First-principles data

When Hg5Sn2F12 (space group No. 2) is calculated with the Bethe-Salpeter equation (on r²SCAN's bands), the binding energy of the lowest singlet exciton by the Bethe-Salpeter equation is 0.847 eV, the height of the first bright exciton above the lowest singlet is 0.000 meV, the separation of the lowest singlet from the first that isn't dark is 0.000 meV, the total oscillator strength of the first bright exciton is 3.67 per nm³, the best-polarised oscillator strength of the first bright exciton is 11.0 per nm³ and the height of the lowest singlet exciton above the lowest triplet is 480.1 meV. When SrSnF4 (space group No. 129) is calculated with the Bethe-Salpeter equation (on r²SCAN's bands), the binding energy of the lowest singlet exciton by the Bethe-Salpeter equation is 0.976 eV, the height of the first bright exciton above the lowest singlet is 0.000 meV, the total oscillator strength of the first bright exciton is 7.54 per nm³, the best-polarised oscillator strength of the first bright exciton is 11.3 per nm³ and the height of the lowest singlet exciton above the lowest triplet is 611.9 meV.